## MgZn7Se8 in #216, C-on-Zn substitution (C_{Zn}), ordered alloy, 24g site, 4 Se neighbours at a mean 2.46 Å
r²SCAN results
minimum C–Se interatomic distance in charge state +1: 1.97 Å
C dopant offset from the lattice site at q = +1: 0.51 Å
minimum C–Se interatomic distance in charge state 0: 2.23 Å
C dopant offset from the lattice site at q = 0: 0.08 Å
minimum C–Se interatomic distance in charge state -1: 1.95 Å
C dopant offset from the lattice site at q = -1: 1.37 Å